Calculated properties

Compound & Theory & Lowest zone-center optical phonon frequency (negative if imaginary) [cm^-1] & Relative permittivity ε_r (electronic contribution, averaged over directions) & Directionally averaged long-wavelength refractive index \\
\hline
T1-phase sodium niobate & PBEsol & -155.2 & 6.285 & 2.507 \\